Relaxed structures from a DFT study of cleavage through a sheet of Rh on Cu sites in the (100) plane of Cu (Fm-3m); 3.92 Rh per nm² or 1 per 4 primitive cells of the plane, neutral cell, cut between atomic planes 1.79 Å apart

They can include metastable forms, forms that only their symmetry keeps from distorting, and reference structures, such as a clean host or a free molecule. Many lattices were held, and may come from another functional. Learned potentials proposed many of the starting structures, and made any amorphous part.

A slab (31 Cu and 1 Rh atoms), relaxed in r2SCAN with the first 8 atoms held:
32
Lattice="5.0534 0 0 0 5.0534 0 0 0 25" pbc="T T F"
Cu 0 0 11.61
Cu 2.527 0 11.61
Cu 0 2.527 11.61
Cu 2.527 2.527 11.61
Cu 1.263 1.263 13.397
Cu 3.79 1.263 13.397
Cu 1.263 3.79 13.397
Cu 3.79 3.79 13.397
Cu 1.263 1.263 6.297
Cu 3.79 1.263 6.297
Cu 1.263 3.79 6.297
Cu 3.79 3.79 6.297
Cu 0 0 8.03
Cu 2.527 0 8.029
Cu 0 2.527 8.029
Cu 2.527 2.527 8.028
Cu 1.264 1.264 9.823
Cu 3.789 1.264 9.823
Cu 1.264 3.789 9.823
Cu 3.789 3.789 9.823
Cu 0 0 15.181
Cu 2.527 0 15.18
Cu 0 2.527 15.18
Cu 2.527 2.527 15.189
Cu 1.266 1.266 16.974
Cu 3.788 1.266 16.974
Cu 1.266 3.788 16.974
Cu 3.788 3.788 16.974
Cu 2.527 0 18.739
Cu 0 2.527 18.739
Cu 2.527 2.527 18.735
Rh 0 0 18.787

A periodic cell of the crystal with a sheet of the guest (Cu31Rh), relaxed in r2SCAN with its height free:
{"group": "P4/mmm", "cell": {"a": 5.053, "c": 14.413}, "sites": [["Cu", "1a", 0, 0, 0], ["Cu", "1c", 0.5, 0.5, 0], ["Cu", "1d", 0.5, 0.5, 0.5], ["Cu", "2e", 0, 0.5, 0.5], ["Cu", "2f", 0, 0.5, 0], ["Cu", "2g", 0, 0, 0.2488], ["Cu", "2h", 0.5, 0.5, 0.2482], ["Cu", "4i", 0, 0.5, 0.2484], ["Cu", "8r", 0.2499, 0.2499, 0.1242], ["Cu", "8r", 0.252, 0.252, 0.3727], ["Rh", "1b", 0, 0, 0.5]]}
